Calculated properties

We ran r²SCAN on the point defect Ir<sub>Al</sub> in ordered Ga<sub>0.25</sub>Al<sub>0.75</sub>P (P-43m) (chemically ordered alloy) and found that its nearest-neighbor Ir-P distance (charge state +2) is 2.28 angstrom, its off-center distance of the Ir dopant, charge state +2 is 0.02 angstrom, its nearest-neighbor Ir-P distance (charge state +1) is 2.30 angstrom and its off-center distance of the Ir dopant, charge state +1 is 0.06 angstrom. We ran HSE06 on the point defect Ir<sub>Ga</sub> in GaP and found that its nearest-neighbor Ir-P distance (charge state -2) is 2.27 angstrom and its off-center distance of the Ir dopant, charge state -2 is 0.18 angstrom. When the point defect Ir<sub>In</sub> in ordered In<sub>0.5</sub>Al<sub>0.5</sub>P (P-4m2) is calculated with r²SCAN, the nearest-neighbor Ir-P distance (charge state +2) is 2.29 angstrom, the off-center distance of the Ir dopant, charge state +2 is 0.01 angstrom, the nearest-neighbor Ir-P distance (charge state +1) is 2.31 angstrom and the off-center distance of the Ir dopant, charge state +1 is 0.01 angstrom.